Simulation summary

Compound, Symmetry, System, Theory, Remark, Formation energy [eV/atom]
Sb₂AsPO₈, No. 6, -, DFT-LDA, doubtful: it includes the strain energy of another functional's geometry, -1.82
Sb₃GaSe₄Te₂, No. 8, -, r2SCAN+D3(BJ), -, -0.26
AgBiMo2O8, I-4, -, DFT (PBEsol), -, -1.65
LaYO3, P3m1, -, DFT-LDA, doubtful: it includes the strain energy of another functional's geometry, -3.79
NaBaSrO₆Cl, No. 216, -, r2SCAN meta-GGA, doubtful: it includes the strain energy of another functional's geometry, -1.38
SnSi₃O₈, No. 10, -, PW91, doubtful: it includes the strain energy of another functional's geometry, -2.27
GaAsP₂Se₆, No. 146, -, optB88-vdW, doubtful: it includes the strain energy of another functional's geometry, -0.11
Ga₂AlAs₂Sb, No. 156, -, DFT-LDA, doubtful: it includes the strain energy of another functional's geometry, -0.26
Sr₄NbSnTi₂O₁₂, No. 139, -, MACE-MPA-0 (machine-learned potential), -, -2.98
Ti₂SiGe₃, No. 13, -, DFT (PBEsol), -, -0.55
Cu₂ReBr₆, No. 148, "2D sheet, thickness 1 layer", rev-vdW-DF2, -, -0.40
CoPdSi₂, No. 4, -, DFT (PBE), -, -0.39